Calculated properties

Calculations on V$_{4}$C$_{2}$N in C2, monoclinic with r²SCAN yield a magnetic moment of 0.00 μB/atom.